Simulation summary

According to r2SCAN+rVV10, Sr3Y2UP6 (C2/m) (at 600 K) has a phonon thermal conductivity along the a axis of 4.6 W/mK, a lattice contribution to the b-axis thermal conductivity of 4.2 W/mK and a phonon thermal conductivity parallel to c of 4.1 W/mK.
At the HSE06 with spin–orbit coupling level, PtSe4 (P21/c) shows an intrinsic carrier conc. (T = 300 K) of 8.3e+19 cm^-3, an intrinsic carrier conc. (T = 600 K) of 1.3e+20 cm^-3 and an intrinsic carrier conc. (T = 900 K) of 2e+20 cm^-3.
At the r2SCAN+U level, BaSrFe4O8 (P-31m) shows a maximum phonon frequency of 841 cm⁻¹, a frequency of the highest longitudinal optical (LO) mode at the Γ point of 832 cm⁻¹, a first moment of the normalized phonon density of states of 323 cm⁻¹, a Debye temperature from the mean phonon frequency of 620 K, a largest gap in the vibrational density of states (VDOS) of 134 cm⁻¹ and a zero-point energy (ZPE) of 60.1 meV/atom.
At the r2SCAN level, K2Al2Sb2O7 (P-3m1) shows a gravimetric heat capacity at constant volume (298 K) of 0.503 J/g·K.
According to r2SCAN, Cu2Al2Se3S (C2) has a first-neighbor distance r(Al–S) of 2.28 Å, a first-neighbor distance r(Cu–S) of 2.28 Å and a first-neighbor distance r(Al–Se) of 2.39 Å.
At the r2SCAN level, TbRu2CP (Cmcm) shows a median phonon energy weighted by contribution to the resistivity at 77 K of 15 meV.
At the r2SCAN with spin–orbit coupling level, free holes in Mg3WN4 (Pmn21) shows a (PF/τ)_max (300 K) of 19 ×10¹⁰ W/(m K² s), a (PF/τ)_max (600 K) of 33 ×10¹⁰ W/(m K² s) and a (PF/τ)_max (900 K) of 38 ×10¹⁰ W/(m K² s).
According to r2SCAN, YMgCuP2 (P3m1) (at 300 K) has a cubic anharmonic force as a percentage of the harmonic force at classical thermal displacements of 18, a percent 4-phonon contribution to τ⁻¹ of heat-carrying phonons of 20 and a 100 × κC/(κP + κC) of 5.